(010)-oriented CdZn2Se3 surface in Cc, 12.3 Å thick by HISS -> computed band-gap energy 2.81 eV
BaRh2In5, (010) slab, thickness t ≈ 8 Å (ordered-cell indices) by HSE06 -> computed band-gap energy 0.00 eV
RbSb in P2_12_12_1 by sX-LDA -> computed band-gap energy 0.71 eV [measured: band gap = 0.88 eV]
(001)-oriented ordered Ba0.5Ca0.5 surface in P4/nmm, 9.0 Å thick by HSE06 -> computed band-gap energy 0.00 eV
Ir2BiAsS2 in P2_1 by LDA -> computed band-gap energy 1.01 eV
CoInAgCu2 in Cmcm by HSE06 -> computed band-gap energy 0.00 eV
(11-20)-oriented GaAl4AsSb4 surface in R3m, 8.6 Å thick by HSE06 -> computed band-gap energy 1.38 eV
(110)-oriented MoRh2Al surface in P4/mmm, 9.9 Å thick by HSE06 -> computed band-gap energy 0.00 eV
NiAuSn6 in C2/m, (110) surface, 9.9 Å film by optPBE-vdW -> computed band-gap energy 0.00 eV
Mg3HfMn2N6 in C2/m by HSE06 (remark: not the ground state) -> computed band-gap energy 1.53 eV
Ti6N2O in P-31m, (10-10) surface, 13.4 Å film by HSE06 -> computed band-gap energy 0.00 eV
AuAg in Pmma by HSEsol -> computed band-gap energy 0.00 eV